First-principles data

Q: What does PBEsol ΔSCF on r²SCAN+rVV10 geometries give for a Ge atom (bonded to 4 C) of gaseous tetraethylgermane (GeEt4) (in the isolated-molecule limit) (remark: a 3p hole stands in for the 3d one)?
A: The vacuum-referenced Ge 3d5/2 core-level binding energy calibrated against one experimental peak is 34.95 eV and the XPS chemical shift of Ge 3d5/2 vs. Ge bonded to 4 H in GeH<sub>4</sub>(g) is -1.90 eV.

Q: What does PBEsol ΔSCF on r²SCAN+rVV10 geometries give for a surface Ge atom (bonded to 3 Ge, and to O of the adsorbate; 3.2 Å below the adsorbate-free surface's top heavy atom) beside reacted O3 (split into O (on Ge) and O2 (on Ge)) on bare Ge(100), with buckled dimers (p(2×2)) (coverage 0.78 per nm²) (remark: a 3p hole stands in for the 3d one; other products may be lower)?
A: The Ge 3d5/2 XPS peak position on a binding-energy scale zeroed at the adsorbate-free surface's vacuum level and calibrated with one measured line is 34.36 eV and the XPS chemical shift of Ge 3d5/2 from the substrate component is 0.54 eV.